Simulation summary

ZnScO2 (space group P3) by DFT (r2SCAN) -> density 4.77 g/cm³, energy above competing phases 134 meV/atom, cohesive energy 5.48 eV/atom, states at Fermi level 0.12 per eV per atom
Sr5P2O2 (space group I4/mmm) by DFT (r2SCAN) -> density 3.87 g/cm³, energy above competing phases 105 meV/atom, cohesive energy 4.32 eV/atom
WCu3As4 (space group Cm) by r2SCAN+rVV10 -> density 8.42 g/cm³, energy above competing phases 48 meV/atom, states at Fermi level 0.29 per eV per atom
CoGaNbO6 (space group C2) by r2SCAN+U -> density 4.80 g/cm³, energy above competing phases 227 meV/atom